Crystal	System	Functional	Remark	Result
an O vacancy near the interface of orthorhombic HfO2(100) on amorphous SiO2	3.0 Å into the orthorhombic HfO2 from interface 2, at a site bonded to 4 Hf	TASK	one site in one model; the defect moves or rebonds away from this site; a nearby site is lower; a lower state of another sort isn't counted; the same calculation in HSE06 missed its lab check	CTL (+2/0) relative to the o-HfO2 VBM 3.79 eV
interstitial H near the interface of orthorhombic HfO2(100) on amorphous Al2O3	3.6 Å into the amorphous Al2O3 from interface 1, bonded to 1 O at charge +1, bonded to 2 Al at charge -1	HSE06	one site in one model; a metastable level; includes a wider rearrangement of the stack; this method missed its lab check	CTL (+1/0) relative to the o-HfO2 VBM 5.65 eV; (+1/0) transition level below the conduction band minimum of orthorhombic HfO2 0.38 eV; ε(+1/0) − E_VBM, a-Al2O3 5.21 eV; energy from the +1/0 transition level up to the amorphous Al2O3 CBM 0.22 eV